First-principles data

formula & space group & system & theory & remark & result \\
\hline
Fe4PtPd3 & Pmma & neutral Pd vacancy (site 2 of 3), 32-atom cell & r2SCAN meta-GGA & - & DOS near EF (about ±0.4 eV) 0.697 states/eV per atom; spin polarization P close to the Fermi level -63.29 %; net spin magnetisation per cell 55.56 μB; largest local spin magnetic moment μ_spin 3.316 μB \\
Au3 Cu2 & #164 & - & BLYP & - & DOS near EF (about ±0.4 eV) 0.305 states/eV per atom \\
W2B & I4/mcm & F substituting for B, 1 in 8 & DFT (PBEsol) & - & DOS near EF (about ±0.4 eV) 0.599 states/eV per atom \\
Fe1 Ge1 Ni6 & #123 & neutral Ge vacancy, simulation box of 32 atoms & r2SCAN+rVV10 & - & DOS near EF (about ±0.4 eV) 0.583 states/eV per atom; spin polarization P close to the Fermi level -46.93 %; net spin magnetisation per cell 26.23 μB; largest local spin magnetic moment μ_spin 3.227 μB \\
O1 Pt1 Ti3 & #140 & - & r2SCAN meta-GGA & - & DOS near EF (about ±0.4 eV) 0.898 states/eV per atom \\
Cd2 Pt3 Si1 & #166 & - & DFT (PBEsol) & doubtful: the average over energy may be far from the value at the Fermi level itself, and can even change the other way & DOS near EF (about ±0.4 eV) 0.270 states/eV per atom \\
La1 Pt4 Zn1 & #216 & - & r2SCAN meta-GGA & - & DOS near EF (about ±0.4 eV) 0.375 states/eV per atom \\
Br4 K1 O1 Os1 & - & atomically thin sheet & r2SCAN+rVV10 & - & DOS near EF (about ±0.4 eV) 0.629 states/eV per atom \\